CsCu3O2 (P-3m1) by r2SCAN => energy above the convex hull 0.0 meV atom⁻¹, atomisation energy per atom 3.83 eV atom⁻¹, D_calc 4.68 g/cm³
CaIn₁₅Sn₄ (P4/mmm) by r2SCAN => L* value 95, color coordinate a* 0.00, b* (CIELAB color) 0.00, C* value in CIELAB color space 0.00
TaRhIrCu (F4̄3m) by r2SCAN => real part of the dielectric constant at a wavelength of 633 nm 8.7, imaginary permittivity ε″ at 633 nm 20
SrAg4F12 (Im-3m) by r2SCAN => R at λ = 450 nm 40 %, R at λ = 550 nm 77 %, R at λ = 633 nm 83 %, R at λ = 650 nm 83 %
CrPSe (P213) by r2SCAN shifted to the HSE06 gap => long-wavelength index of refraction 3.54, electronic part of the relative permittivity (ε_el) 12.5, 589 nm refractive index 4.54, direct absorption edge (α = 1 μm⁻¹) 2.10 eV, theoretical blueshift of the absorption onset from the bandgap 0.26 eV, direct absorption edge (α = 10 μm⁻¹) 2.31 eV
ScTa₂Ga₄ (I4/mmm) by r2SCAN (remark: metallic, and in good metals electrons carry most of the heat) => Wiedemann–Franz estimate of κ_e at T = 300 K 24 W/(m·K), bulk/shear modulus ratio 1.72, v_l 5.08 km/s, shear wave velocity 2.90 km/s, Debye-averaged speed of sound 3.23 km/s, Θ_D 373 K, glass limit of κ_lat 0.91 W/(m·K)
CeFe₂F₈ (Cm) by HSE06 => largest absolute integrated magnetization in any Fe atomic sphere 4.10 μB, largest absolute integrated magnetization in any Ce atomic sphere 0.92 μB
Zr5Si2P2 (Cmce) by r2SCAN => stiffness coefficient c44 75.5 GPa, stiffness coefficient c55 89.8 GPa, stiffness coefficient c66 7.7 GPa